Calculated properties

crystal & system & method & remark & result \\
\hline
amorphous multicomponent oxide with In, Ga and Zn cations in a mole ratio of 3:1:1 & O atom (neighbours Ga at 1.86 Å (which has 4 O), In at 2.14 Å (6 O), Zn at 2.15 Å (5 O), In at 2.17 Å (6 O)), defect-free, quenched sample 8, 1 eV broadening, energy scale calibrated to ZnO's measured peak & r²SCAN with a full core hole & not checked against measurements; a learned potential made the glass & O K-edge absorption cross section at the 1st of 2 peaks 1.03 Mb; σ$_{peak}$ (O K-edge, 2nd of 2 peaks) 0.95 Mb \\
In-Zn-O in the amorphous phase (In:Zn at. ratio 2:1) & mean spectrum of 8 random O atoms, defect-free, quenched sample 8, 1 eV broadening, energy scale calibrated to ZnO's measured peak & r²SCAN with half a core hole & not checked against measurements; a learned potential made the glass & O K-edge absorption cross section at the 1st of 2 peaks 0.84 Mb; σ$_{peak}$ (O K-edge, 2nd of 2 peaks) 0.93 Mb \\
amorphous In-Ga oxide (In:Ga = 2:1) & O atom (of a hydroxyl; neighbours Ga at 1.95 Å (which has 5 O), Ga at 2.03 Å (6 O), In at 2.32 Å (5 O); H at 0.994 Å; 0.99 Å from the defect) at interstitial H (charge +1; as a hydroxyl; nearest metals Ga at 2.5 Å, Ga at 2.6 Å, Ga at 2.6 Å, In at 2.8 Å and In at 2.9 Å), 1 eV broadening, energy scale calibrated to ZnO's measured peak & r²SCAN with half a core hole & not checked against measurements; a learned potential made the glass & O K-edge absorption cross section at the 1st of 3 peaks 1.05 Mb; σ$_{peak}$ (O K-edge, 2nd of 3 peaks) 1.20 Mb; absolute height of the 3rd of 3 oxygen K-edge absorption peaks 1.45 Mb \\
amorphous Ga-Zn oxide (Ga:Zn = 1:2) & O atom (neighbours Ga at 1.82 Å (which has 4 O), Zn at 1.94 Å (4 O), Zn at 1.96 Å (4 O)), defect-free, quenched sample 4, 1 eV broadening, energy scale calibrated to ZnO's measured peak & r²SCAN with half a core hole & not checked against measurements; a learned potential made the glass & O K-edge absorption cross section at the 1st of 2 peaks 0.96 Mb; σ$_{peak}$ (O K-edge, 2nd of 2 peaks) 1.09 Mb \\
Ga-Zn-O in the amorphous phase (Ga:Zn at. ratio 2:1) & O atom (neighbours Ga at 1.76 Å (which has 4 O), Ga at 1.77 Å (4 O); 3.58 Å from the defect) at an O vacancy (charge +2; the missing O was bonded to 3 Ga and 1 Zn; nearest metals Ga at 2.4 Å, Ga at 2.4 Å, Ga at 2.5 Å, Zn at 2.7 Å and Zn at 3.0 Å), 1 eV broadening, energy scale calibrated to ZnO's measured peak & r²SCAN with a full core hole & not checked against measurements; a learned potential made the glass; includes a lasting rearrangement of the glass & O K-edge absorption cross section at the 1st of 3 peaks 0.95 Mb; σ$_{peak}$ (O K-edge, 2nd of 3 peaks) 0.83 Mb; absolute height of the 3rd of 3 oxygen K-edge absorption peaks 0.45 Mb \\
amorphous multicomponent oxide with In, Ga and Zn cations in a mole ratio of 3:2:1 & O atom (neighbours Ga at 1.88 Å (which has 4 O), Ga at 2.01 Å (5 O), In at 2.13 Å (5 O), In at 2.45 Å (5 O); 3.39 Å from the defect) at an O vacancy (charge 0; the missing O was bonded to 1 In, 1 Ga and 2 Zn; nearest metals In at 1.7 Å, Zn at 1.9 Å, Zn at 2.2 Å, Ga at 2.6 Å and In at 3.6 Å), 1 eV broadening, energy scale calibrated to ZnO's measured peak & r²SCAN with a full core hole & not checked against measurements; a learned potential made the glass; includes a lasting rearrangement of the glass & O K-edge absorption cross section at the 1st of 3 peaks 1.25 Mb; σ$_{peak}$ (O K-edge, 2nd of 3 peaks) 0.99 Mb; absolute height of the 3rd of 3 oxygen K-edge absorption peaks 0.37 Mb \\
Ga-Zn-O in the amorphous phase (Ga:Zn at. ratio 1:5) & O atom (neighbours Zn at 1.94 Å (which has 4 O), Zn at 1.97 Å (5 O), Zn at 1.99 Å (4 O), Zn at 2.06 Å (4 O)), defect-free, quenched sample 6, 1 eV broadening, energy scale calibrated to ZnO's measured peak & r²SCAN with a full core hole & not checked against measurements; a learned potential made the glass & O K-edge absorption cross section at the 1st of 4 peaks 1.18 Mb; σ$_{peak}$ (O K-edge, 2nd of 4 peaks) 0.80 Mb; absolute height of the 3rd of 4 oxygen K-edge absorption peaks 0.50 Mb; O K-edge XAS intensity at the top of peak 4 of 4 (as a cross section) 0.39 Mb \\
In-Ga-O in the amorphous phase (In:Ga at. ratio 1:2) & O atom (neighbours Ga at 1.87 Å (which has 4 O), In at 2.08 Å (5 O), In at 2.11 Å (5 O)), defect-free, quenched sample 8, 1 eV broadening, energy scale calibrated to ZnO's measured peak & LAK with a full core hole on r²SCAN geometries & not checked against measurements; a learned potential made the glass & O K-edge absorption cross section at the 1st of 5 peaks 0.92 Mb; σ$_{peak}$ (O K-edge, 2nd of 5 peaks) 1.02 Mb; absolute height of the 3rd of 5 oxygen K-edge absorption peaks 0.78 Mb; O K-edge XAS intensity at the top of peak 4 of 5 (as a cross section) 0.60 Mb; O K-edge XAS intensity at the top of peak 5 of 5 (as a cross section) 0.35 Mb \\
amorphous multicomponent oxide with In, Ga and Zn cations in a mole ratio of 2:1:3 & O atom (neighbours Zn at 1.99 Å (which has 4 O), In at 2.15 Å (6 O), In at 2.19 Å (5 O), Zn at 2.23 Å (5 O)), defect-free, quenched sample 5, 1 eV broadening, energy scale calibrated to ZnO's measured peak & r²SCAN with a full core hole & not checked against measurements; a learned potential made the glass & O K-edge absorption cross section at the 1st of 3 peaks 0.83 Mb; σ$_{peak}$ (O K-edge, 2nd of 3 peaks) 1.04 Mb; absolute height of the 3rd of 3 oxygen K-edge absorption peaks 0.30 Mb \\
amorphous multicomponent oxide with In, Ga and Zn cations in a mole ratio of 2:1:2 & O atom (neighbours Zn at 1.97 Å (which has 4 O), In at 2.04 Å (6 O), In at 2.09 Å (5 O)), defect-free, quenched sample 6, 1 eV broadening, energy scale calibrated to ZnO's measured peak & r²SCAN with a full core hole & not checked against measurements; a learned potential made the glass & O K-edge absorption cross section at the 1st of 4 peaks 0.97 Mb; σ$_{peak}$ (O K-edge, 2nd of 4 peaks) 0.86 Mb; absolute height of the 3rd of 4 oxygen K-edge absorption peaks 0.79 Mb; O K-edge XAS intensity at the top of peak 4 of 4 (as a cross section) 0.44 Mb \\
amorphous InGaZnO4 of low density (4.75 g/cm³) & O atom (neighbours Ga at 1.87 Å (which has 4 O), In at 2.09 Å (6 O), In at 2.12 Å (5 O)), defect-free, quenched sample 5, 1 eV broadening, energy scale calibrated to ZnO's measured peak & LAK with a full core hole on r²SCAN geometries & not checked against measurements; a learned potential made the glass & O K-edge absorption cross section at the 1st of 3 peaks 0.77 Mb; σ$_{peak}$ (O K-edge, 2nd of 3 peaks) 0.75 Mb; absolute height of the 3rd of 3 oxygen K-edge absorption peaks 0.88 Mb \\
amorphous multicomponent oxide with In, Ga and Zn cations in a mole ratio of 1:1:2 & O atom (neighbours Ga at 1.88 Å (which has 4 O), Zn at 2.06 Å (4 O), In at 2.15 Å (6 O), In at 2.44 Å (6 O)), defect-free, quenched sample 5, 1 eV broadening, energy scale calibrated to ZnO's measured peak & r²SCAN with half a core hole & not checked against measurements; a learned potential made the glass & O K-edge absorption cross section at the 1st of 3 peaks 1.17 Mb; σ$_{peak}$ (O K-edge, 2nd of 3 peaks) 1.15 Mb; absolute height of the 3rd of 3 oxygen K-edge absorption peaks 0.46 Mb \\
Ga-Zn-O in the amorphous phase (Ga:Zn at. ratio 5:1) & O atom (neighbours Ga at 1.78 Å (which has 4 O), Zn at 1.95 Å (5 O), Zn at 1.97 Å (4 O); 3.54 Å from the defect) at an O vacancy (charge 0; the missing O was bonded to 3 Ga and 1 Zn; nearest metals Ga at 1.6 Å, Ga at 1.8 Å, Ga at 2.1 Å, Zn at 2.7 Å and Ga at 3.5 Å), 1 eV broadening, energy scale calibrated to ZnO's measured peak & r²SCAN with a full core hole & not checked against measurements; a learned potential made the glass & O K-edge absorption cross section at the 1st of 3 peaks 0.89 Mb; σ$_{peak}$ (O K-edge, 2nd of 3 peaks) 0.82 Mb; absolute height of the 3rd of 3 oxygen K-edge absorption peaks 0.41 Mb \\
In-Ga-O in the amorphous phase (In:Ga at. ratio 3:1) & O atom (neighbours In at 2.03 Å (which has 4 O), In at 2.11 Å (5 O), In at 2.13 Å (6 O); 3.08 Å from the defect) at an O vacancy (charge +2; the missing O was bonded to 2 In and 1 Ga; nearest metals Ga at 2.0 Å, In at 2.5 Å, In at 3.0 Å, In at 3.2 Å and Ga at 3.4 Å), 1 eV broadening, energy scale calibrated to ZnO's measured peak & LAK with a full core hole on r²SCAN geometries & not checked against measurements; a learned potential made the glass; includes a lasting rearrangement of the glass & O K-edge absorption cross section at the 1st of 4 peaks 0.70 Mb; σ$_{peak}$ (O K-edge, 2nd of 4 peaks) 0.78 Mb; absolute height of the 3rd of 4 oxygen K-edge absorption peaks 0.76 Mb; O K-edge XAS intensity at the top of peak 4 of 4 (as a cross section) 0.36 Mb \\
amorphous multicomponent oxide with In, Ga and Zn cations in a mole ratio of 1:4:1 & O atom (neighbours Ga at 1.89 Å (which has 4 O), Ga at 1.93 Å (4 O), Ga at 1.93 Å (4 O)), defect-free, quenched sample 1, 1 eV broadening, energy scale calibrated to ZnO's measured peak & LAK with a full core hole on r²SCAN geometries & not checked against measurements; a learned potential made the glass & O K-edge XANES peak cross-section (only peak) 1.38 Mb \\
amorphous In-Ga-Zn oxide (In:Ga:Zn = 1:1:4) & O atom (neighbours Zn at 1.90 Å (which has 5 O), Zn at 1.90 Å (4 O), Zn at 1.94 Å (4 O)), defect-free, quenched sample 5, 1 eV broadening, energy scale calibrated to ZnO's measured peak & LAK with a full core hole on r²SCAN geometries & not checked against measurements; a learned potential made the glass & O K-edge absorption cross section at the 1st of 3 peaks 0.96 Mb; σ$_{peak}$ (O K-edge, 2nd of 3 peaks) 0.48 Mb; absolute height of the 3rd of 3 oxygen K-edge absorption peaks 0.48 Mb \\
In-Zn-O in the amorphous phase (In:Zn at. ratio 1:2) & O atom (of a hydroxyl; neighbours In at 2.10 Å (which has 6 O), Zn at 2.11 Å (4 O), Zn at 2.43 Å (5 O); H at 0.968 Å; 0.97 Å from the defect) at interstitial H (charge +1; as a hydroxyl; nearest metals Zn at 2.5 Å, In at 2.6 Å, Zn at 2.6 Å, Zn at 2.6 Å and In at 3.0 Å), 1 eV broadening, energy scale calibrated to ZnO's measured peak & r²SCAN with a full core hole & not checked against measurements; a learned potential made the glass; includes a lasting rearrangement of the glass & O K-edge absorption cross section at the 1st of 3 peaks 1.51 Mb; σ$_{peak}$ (O K-edge, 2nd of 3 peaks) 0.79 Mb; absolute height of the 3rd of 3 oxygen K-edge absorption peaks 0.61 Mb \\
amorphous multicomponent oxide with In, Ga and Zn cations in a mole ratio of 2:3:1 & O atom (neighbours Ga at 1.91 Å (which has 4 O), Zn at 2.08 Å (4 O), In at 2.25 Å (5 O), In at 2.31 Å (5 O); 2.26 Å from the defect) at an O vacancy (charge +2; the missing O was bonded to 1 In and 2 Ga; nearest metals In at 2.2 Å, Ga at 2.2 Å, Ga at 2.3 Å, In at 3.4 Å and Zn at 3.4 Å), 1 eV broadening, energy scale calibrated to ZnO's measured peak & r²SCAN with half a core hole & not checked against measurements; a learned potential made the glass & O K-edge absorption cross section at the 1st of 3 peaks 1.05 Mb; σ$_{peak}$ (O K-edge, 2nd of 3 peaks) 1.01 Mb; absolute height of the 3rd of 3 oxygen K-edge absorption peaks 0.46 Mb \\
In-Zn-O in the amorphous phase (In:Zn at. ratio 1:1) & O atom (neighbours Zn at 1.93 Å (which has 4 O), Zn at 1.97 Å (4 O), In at 2.11 Å (6 O), Zn at 2.11 Å (4 O)), defect-free, quenched sample 5, 1 eV broadening, energy scale calibrated to ZnO's measured peak & r²SCAN with a full core hole & not checked against measurements; a learned potential made the glass & O K-edge XANES peak cross-section (only peak) 1.05 Mb \\
In-Zn-O in the amorphous phase (In:Zn at. ratio 1:5) & O atom (neighbours Zn at 1.91 Å (which has 4 O), Zn at 1.97 Å (4 O), Zn at 2.02 Å (4 O), In at 2.25 Å (6 O)), defect-free, quenched sample 1, 1 eV broadening, energy scale calibrated to ZnO's measured peak & r²SCAN with half a core hole & not checked against measurements; a learned potential made the glass & O K-edge absorption cross section at the 1st of 4 peaks 1.05 Mb; σ$_{peak}$ (O K-edge, 2nd of 4 peaks) 1.05 Mb; absolute height of the 3rd of 4 oxygen K-edge absorption peaks 0.79 Mb; O K-edge XAS intensity at the top of peak 4 of 4 (as a cross section) 0.46 Mb \\
amorphous multicomponent oxide with In, Ga and Zn cations in a mole ratio of 10:1:1 & O atom (neighbours In at 2.05 Å (which has 6 O), In at 2.10 Å (5 O), In at 2.10 Å (5 O); 2.07 Å from the defect) at an O vacancy (charge +2; the missing O was bonded to 3 In; nearest metals In at 1.8 Å, In at 2.4 Å, In at 2.5 Å, In at 3.2 Å and In at 3.3 Å), 1 eV broadening, energy scale calibrated to ZnO's measured peak & r²SCAN with a full core hole & not checked against measurements; a learned potential made the glass & O K-edge absorption cross section at the 1st of 6 peaks 0.85 Mb; σ$_{peak}$ (O K-edge, 2nd of 6 peaks) 0.82 Mb; absolute height of the 3rd of 6 oxygen K-edge absorption peaks 0.56 Mb; O K-edge XAS intensity at the top of peak 4 of 6 (as a cross section) 0.54 Mb; O K-edge XAS intensity at the top of peak 5 of 6 (as a cross section) 0.54 Mb; O K-edge XAS intensity at the top of peak 6 of 6 (as a cross section) 0.54 Mb \\
In-Ga-O in the amorphous phase (In:Ga at. ratio 1:5) & mean spectrum of 8 random O atoms, defect-free, quenched sample 8, 1 eV broadening, energy scale calibrated to ZnO's measured peak & r²SCAN with half a core hole & not checked against measurements; a learned potential made the glass & O K-edge absorption cross section at the 1st of 2 peaks 1.02 Mb; σ$_{peak}$ (O K-edge, 2nd of 2 peaks) 0.98 Mb \\
amorphous multicomponent oxide with In, Ga and Zn cations in a mole ratio of 2:1:1 & O atom (neighbours Ga at 1.85 Å (which has 4 O), Ga at 1.95 Å (4 O), In at 2.19 Å (6 O), Zn at 2.29 Å (4 O)), defect-free, quenched sample 8, 1 eV broadening, energy scale calibrated to ZnO's measured peak & r²SCAN with half a core hole & not checked against measurements; a learned potential made the glass & O K-edge absorption cross section at the 1st of 2 peaks 1.37 Mb; σ$_{peak}$ (O K-edge, 2nd of 2 peaks) 1.01 Mb \\
In-Zn-O in the amorphous phase (In:Zn at. ratio 1:3) & O atom (neighbours Zn at 1.89 Å (which has 4 O), Zn at 1.93 Å (4 O), Zn at 2.09 Å (4 O), In at 2.11 Å (5 O)), defect-free, quenched sample 6, 1 eV broadening, energy scale calibrated to ZnO's measured peak & r²SCAN with a full core hole & not checked against measurements; a learned potential made the glass & O K-edge absorption cross section at the 1st of 3 peaks 0.92 Mb; σ$_{peak}$ (O K-edge, 2nd of 3 peaks) 0.83 Mb; absolute height of the 3rd of 3 oxygen K-edge absorption peaks 0.52 Mb \\